DFT results

tetragonal Cu2BrCl (space group P-4m2, tetragonal) / DFT-PBE / excess enthalpy over a mechanical mixture of F-43m CuBr and F-43m CuCl 3.895 meV per atom